A Zn atom (bonded to 5 O at 1.99 to 2.28 Å) in amorphous phase of In-Ga-Zn-O with 1:3:2 cation stoichiometry (defect-free, melt-quenched sample 1) was studied in r²SCAN with semicore states (remark: such values missed their lab check; a learned potential made the glass; the sign means little, as η is near 1), where its ⁶⁷Zn C_Q equals 19.6 MHz.
Within LAK on r²SCAN geometries, a Zn atom (bonded to 4 O; 3.02 Å from the defect) at interstitial H (charge -1; as H on metal; nearest metals Zn at 1.6 Å, Zn at 1.9 Å, Zn at 2.4 Å, Zn at 2.4 Å and Zn at 2.9 Å) in a-InZnO (In:Zn = 1:5) (remark: such values missed their lab check; a learned potential made the glass; usually not the lowest form at this charge) is found to have a ⁶⁷Zn C_Q of 17.6 MHz.
Within HSE06 on r²SCAN geometries, a Zn atom (neighbours O at 1.92, 1.94, 1.96 and 2.15 Å; nearest metal In at 2.88 Å; 3.4 Å from the defect) at an O vacancy (charge +2; the missing O was bonded to 2 Ga and 1 Zn; nearest metals Zn at 1.8 Å, Ga at 2.2 Å, Ga at 2.3 Å, Zn at 2.9 Å and Zn at 3.4 Å) in amorphous InGaZnO4 (a-InGaZnO4) (remark: such values missed their lab check; a learned potential made the glass) is found to have a ⁶⁷Zn C_Q of 27.2 MHz and a quadrupolar asymmetry parameter η_Q of 0.35.
Within HSE06 on r²SCAN geometries, a Zn atom (bonded to 4 O; 3.82 Å from the defect) at interstitial H (charge -1; as H on metal; nearest metals Zn at 1.6 Å, In at 2.0 Å, Zn at 3.0 Å, Ga at 3.1 Å and Zn at 3.2 Å) in amorphous phase of In-Ga-Zn-O with 5:1:6 cation stoichiometry (remark: such values missed their lab check; a learned potential made the glass; usually not the lowest form at this charge; the sign means little, as η is near 1) is found to have a ⁶⁷Zn C_Q of -12.7 MHz.
A Zn atom (neighbours O at 1.88 and 1.96 Å; H at 1.59 Å; nearest metal Zn at 2.66 Å; 1.59 Å from the defect) at an O vacancy holding two H (charge +2; as one H on metal and a hydroxyl; the missing O was bonded to 1 In and 2 Zn; nearest metals Zn at 1.9 Å, In at 2.2 Å, Zn at 2.4 Å, In at 3.1 Å and Zn at 3.6 Å) in amorphous phase of In-Ga-Zn-O with 2:1:3 cation stoichiometry was studied in DFT (r2SCAN) (remark: such values missed their lab check; a learned potential made the glass), where its ⁶⁷Zn C_Q equals 53.5 MHz and its quadrupolar asymmetry parameter η_Q equals 0.43.
A Zn atom (bonded to 4 O at 1.92 to 2.10 Å) in a-GaZnO (Ga:Zn = 1:5) (defect-free, melt-quenched sample 2) was studied in HSE06 on r²SCAN geometries (remark: such values missed their lab check; a learned potential made the glass), where its ⁶⁷Zn C_Q equals 23.8 MHz.
A Zn atom (bonded to 4 O; 2.56 Å from the defect) at interstitial H (charge +1; as a hydroxyl; nearest metals Ga at 2.5 Å, Zn at 2.6 Å, In at 2.7 Å, Zn at 2.8 Å and In at 3.0 Å) in amorphous In-Ga-Zn oxide (In:Ga:Zn = 2:1:1) was studied in HSE06 on r²SCAN geometries (remark: such values missed their lab check; a learned potential made the glass; includes a lasting rearrangement of the glass), where its ⁶⁷Zn C_Q equals 31.7 MHz.
A Zn atom (bonded to 4 O; 3.27 Å from the defect) at interstitial H (charge +1; as a hydroxyl; nearest metals Zn at 2.6 Å, In at 2.8 Å, Zn at 2.8 Å, In at 2.9 Å and Ga at 3.0 Å) in amorphous In-Ga-Zn oxide (In:Ga:Zn = 5:1:3) was studied in LAK on r²SCAN geometries (remark: such values missed their lab check; a learned potential made the glass; includes a lasting rearrangement of the glass), where its ⁶⁷Zn C_Q equals 29.1 MHz.
A Zn atom (bonded to 4 O at 1.92 to 2.01 Å) in amorphous phase of In-Ga-Zn-O with 1:1:2 cation stoichiometry (defect-free, melt-quenched sample 5) was studied in DFT (r2SCAN) (remark: such values missed their lab check; a learned potential made the glass), where its ⁶⁷Zn C_Q equals 21.1 MHz and its quadrupolar asymmetry parameter η_Q equals 0.65.
A Zn atom (bonded to 4 O; 3.74 Å from the defect) at an O vacancy holding one H (charge -1; as H on metal; the missing O was bonded to 4 Zn; nearest metals Zn at 1.5 Å, Zn at 1.7 Å, In at 2.1 Å, Zn at 2.7 Å and Zn at 3.3 Å) in amorphous phase of In-Ga-Zn-O with 1:1:4 cation stoichiometry was studied in HSE06 on r²SCAN geometries (remark: such values missed their lab check; a learned potential made the glass; it may ionize in a larger cell; metals trap two of the electrons, and in HSE06 such forms are almost never as stable as charge +1), where its ⁶⁷Zn C_Q equals -15.2 MHz.
A Zn atom (neighbours O at 1.93, 1.99 and 2.17 Å; H at 1.60 Å; nearest metal Ga at 2.82 Å; 1.6 Å from the defect) at an O vacancy holding one H (charge -1; as H on metal; the missing O was bonded to 2 In, 1 Ga and 1 Zn; nearest metals Zn at 1.9 Å, In at 2.0 Å, In at 2.5 Å, Ga at 2.6 Å and Zn at 3.2 Å) in amorphous phase of In-Ga-Zn-O with 2:1:2 cation stoichiometry was studied in DFT (r2SCAN) (remark: such values missed their lab check; a learned potential made the glass; metals trap two of the electrons, and in HSE06 such forms are almost never as stable as charge +1), where its ⁶⁷Zn C_Q equals 31.0 MHz and its quadrupolar asymmetry parameter η_Q equals 0.58.
Within DFT (r2SCAN), a Zn atom (neighbours O at 1.88, 1.96 and 1.97 Å; H at 1.68 Å; nearest metal Zn at 2.88 Å; 1.68 Å from the defect) at an O vacancy holding two H (charge 0; as two H on metals; the missing O was bonded to 3 In; nearest metals In at 2.0 Å, In at 2.2 Å, In at 2.5 Å, Zn at 2.6 Å and In at 3.6 Å) in amorphous In-Ga-Zn oxide (In:Ga:Zn = 3:1:1) (remark: such values missed their lab check; a learned potential made the glass) is found to have a ⁶⁷Zn C_Q of 15.8 MHz and a quadrupolar asymmetry parameter η_Q of 0.59.
Within DFT (r2SCAN), a Zn atom (bonded to 4 O at 1.87 to 2.09 Å) in a-InZnO (In:Zn = 1:3) (defect-free, melt-quenched sample 1) (remark: such values missed their lab check; a learned potential made the glass; the sign means little, as η is near 1) is found to have a ⁶⁷Zn C_Q of 20.9 MHz and a quadrupolar asymmetry parameter η_Q of 0.98.
Within HSE06 on r²SCAN geometries, a Zn atom (bonded to 4 O; 3.98 Å from the defect) at an O vacancy (charge +2; the missing O was bonded to 3 In and 1 Zn; nearest metals In at 2.1 Å, In at 2.2 Å, Zn at 2.3 Å, In at 2.7 Å and Zn at 3.2 Å) in a-InZnO (In:Zn = 2:1) (remark: such values missed their lab check; a learned potential made the glass; includes a lasting rearrangement of the glass) is found to have a ⁶⁷Zn C_Q of 32.4 MHz.
Within HSE06 on r²SCAN geometries, a Zn atom (bonded to 4 O at 1.92 to 2.14 Å) in amorphous phase of In-Ga-Zn-O with 4:1:1 cation stoichiometry (defect-free, melt-quenched sample 2) (remark: such values missed their lab check; a learned potential made the glass; the sign means little, as η is near 1) is found to have a ⁶⁷Zn C_Q of 34.5 MHz.
A Zn atom (bonded to 4 O at 1.90 to 2.09 Å) in a-GaZnO (Ga:Zn = 1:2) (defect-free, melt-quenched sample 2) was studied in DFT (r2SCAN) (remark: such values missed their lab check; a learned potential made the glass), where its ⁶⁷Zn C_Q equals 22.4 MHz and its quadrupolar asymmetry parameter η_Q equals 0.67.
Within LAK on r²SCAN geometries, a Zn atom (bonded to 4 O; 2.59 Å from the defect) at an O vacancy holding two H (charge 0; as two H on metals; the missing O was bonded to 4 In; nearest metals In at 2.1 Å, In at 2.2 Å, In at 2.2 Å, In at 2.3 Å and Zn at 3.5 Å) in a-InZnO (In:Zn = 1:1) (remark: such values missed their lab check; a learned potential made the glass) is found to have a ⁶⁷Zn C_Q of 23.6 MHz.
A Zn atom (neighbours O at 1.91, 1.93, 2.06 and 2.11 Å; nearest metal Zn at 2.74 Å; 3.86 Å from the defect) at an O vacancy (charge +2; the missing O was bonded to 1 Ga and 2 Zn; nearest metals Ga at 1.9 Å, Zn at 2.9 Å, Ga at 2.9 Å, Zn at 3.0 Å and Zn at 3.1 Å) in a-GaZnO (Ga:Zn = 2:1) was studied in HSE06 on r²SCAN geometries (remark: such values missed their lab check; a learned potential made the glass), where its ⁶⁷Zn C_Q equals -25.3 MHz and its quadrupolar asymmetry parameter η_Q equals 0.41.
Within DFT (r2SCAN), a Zn atom (neighbours O at 1.92, 1.93 and 2.05 Å; H at 1.64 Å; nearest metal In at 3.03 Å; 1.64 Å from the defect) at interstitial H (charge -1; as H on metal; nearest metals Zn at 1.6 Å, In at 1.9 Å, In at 3.0 Å, Zn at 3.3 Å and Zn at 3.3 Å) in amorphous phase of In-Ga-Zn-O with 2:2:1 cation stoichiometry (remark: such values missed their lab check; a learned potential made the glass; usually not the lowest form at this charge; includes a lasting rearrangement of the glass) is found to have a ⁶⁷Zn C_Q of 15.6 MHz and a quadrupolar asymmetry parameter η_Q of 0.87.
A Zn atom (with a share of the trapped electrons; neighbours O at 2.01, 2.20 and 2.27 Å; nearest metal Zn at 2.49 Å; 2.59 Å from the defect) at interstitial H (charge -1; as a hydroxyl; nearest metals Zn at 2.5 Å, Ga at 2.6 Å, Zn at 2.6 Å, Zn at 2.6 Å and Zn at 2.6 Å) in a-GaZnO (Ga:Zn = 1:1) was studied in LAK on r²SCAN geometries (remark: such values missed their lab check; a learned potential made the glass; it may ionize in a larger cell; metals trap two of the electrons, and in HSE06 such forms are almost never as stable as charge +1; includes a lasting rearrangement of the glass; the sign means little, as η is near 1), where its ⁶⁷Zn C_Q equals 21.0 MHz and its quadrupolar asymmetry parameter η_Q equals 0.94.
A Zn atom (bonded to 4 O at 1.89 to 2.14 Å) in amorphous phase of In-Ga-Zn-O with 4:2:3 cation stoichiometry (defect-free, melt-quenched sample 1) was studied in LAK on r²SCAN geometries (remark: such values missed their lab check; a learned potential made the glass), where its ⁶⁷Zn C_Q equals 30.5 MHz.
Within LAK on r²SCAN geometries, a Zn atom (bonded to 4 O; 2.51 Å from the defect) at an O vacancy holding two H (charge +2; as one H on metal and a hydroxyl; the missing O was bonded to 2 In and 2 Zn; nearest metals Zn at 1.9 Å, In at 2.0 Å, In at 2.3 Å, Zn at 3.0 Å and Zn at 3.5 Å) in a-InZnO (In:Zn = 1:2) (remark: such values missed their lab check; a learned potential made the glass) is found to have a ⁶⁷Zn C_Q of -22.8 MHz.
Within DFT (r2SCAN), a Zn atom (bonded to 5 O; to 4 O without the defect; 2.20 Å from the defect) at interstitial H (charge -1; as a hydroxyl; nearest metals Zn at 2.2 Å, In at 2.5 Å, In at 2.7 Å, Ga at 3.3 Å and Ga at 3.3 Å) in amorphous In-Ga-Zn oxide (In:Ga:Zn = 3:1:2) (remark: such values missed their lab check; a learned potential made the glass; the structure isn't a minimum in HSE06; it may ionize in a larger cell; metals trap two of the electrons, and in HSE06 such forms are almost never as stable as charge +1; includes a lasting rearrangement of the glass) is found to have a ⁶⁷Zn C_Q of 15.3 MHz and a quadrupolar asymmetry parameter η_Q of 0.42.
Within DFT (r2SCAN), a Zn atom (bonded to 4 O at 1.93 to 2.10 Å) in amorphous phase of In-Ga-Zn-O with 1:2:1 cation stoichiometry (defect-free, melt-quenched sample 2) (remark: such values missed their lab check; a learned potential made the glass; the sign means little, as η is near 1) is found to have a ⁶⁷Zn C_Q of 10.3 MHz and a quadrupolar asymmetry parameter η_Q of 0.91.
A Zn atom (bonded to 5 O; 2.43 Å from the defect) at interstitial H (charge +1; as a hydroxyl; nearest metals Ga at 2.4 Å, Zn at 2.4 Å, Ga at 2.6 Å, Ga at 3.1 Å and Ga at 3.2 Å) in amorphous Ga-Zn oxide (Ga:Zn = 5:1) was studied in HSE06 on r²SCAN geometries (remark: such values missed their lab check; a learned potential made the glass), where its ⁶⁷Zn C_Q equals 15.8 MHz.